DFT results

Se₂Sn (space group #122), using the GeSe₂ cell parameters by GGA-PBEsol (remark: doubtful) -> mean electronic relative permittivity 10.11, long-wavelength refractive index (mean over directions) 3.179; vs measured: unstrained Se2Sn (P-3m1): electronic permittivity 10.7 (in the basal plane, infrared reflectivity), refractive index 2.88 (along c)
O₅Sb₂Si (space group #36) by GGA-PBEsol -> mean electronic relative permittivity 4.834, long-wavelength refractive index (mean over directions) 2.199
As₃Ba₄K₄P (space group #215) by r²SCAN -> mean electronic relative permittivity 5.527, long-wavelength refractive index (mean over directions) 2.351, birefringence (extraordinary less ordinary index) 0.000
K4H4TeS3 (space group P1) by GGA-PBEsol (remark: doubtful) -> mean electronic relative permittivity 4.088, long-wavelength refractive index (mean over directions) 2.022
CaS₃Sn₂SrTe (space group #6) by GGA-PBEsol (remark: doubtful) -> mean electronic relative permittivity 8.948, long-wavelength refractive index (mean over directions) 2.991
GeO₆Zr₂ (space group #8) by r2SCAN+D3(BJ)-ATM -> mean electronic relative permittivity 4.303, long-wavelength refractive index (mean over directions) 2.074
At₃Ba₄ClH₄ (space group #107) by GGA-PBEsol -> mean electronic relative permittivity 4.848, long-wavelength refractive index (mean over directions) 2.202, birefringence (extraordinary less ordinary index) 0.005
CsTlIn2I4 (space group P2/m), -0.5% uniaxial strain along [010] by r²SCAN -> mean electronic relative permittivity 4.726, long-wavelength refractive index (mean over directions) 2.174